{"compound": "α-cristobalite SiO2(101) with 4.9 single silanols per nm²", "system": "O atom (in C2H5Cl2HfO2; bonded to C and Hf; accepting an H bond from O) of the adsorbed product of the step O-HfCl3* + glycol → O-HfCl2(OCH2CH2OH)* + HCl (earlier: HfCl4 binds at O-H and loses Cl as HCl), coverage 0.61 per nm²", "method": "r2SCAN ΔSCF on r2SCAN+rVV10 geometries", "remark": "not checked against measurements; the product may have lower forms", "core-level O 1s binding-energy shift (relative to O bonded to H and C in gaseous glycol, the mean over its unlike such atoms) [eV]": -1.43, "initial-state part of the O 1s shift (relative to O bonded to H and C in gaseous glycol, the mean over its unlike such atoms) [eV]": 0.66, "final-state (screening) part of the O 1s shift (relative to O bonded to H and C in gaseous glycol, the mean over its unlike such atoms) [eV]": -2.09}
{"compound": "gaseous AlHMe", "system": "name: hydrido(methyl)aluminium", "method": "B2GP-PLYP-D3(BJ)//ωB97X-D3(BJ)", "adiabatic ionization energy [eV]": 6.55}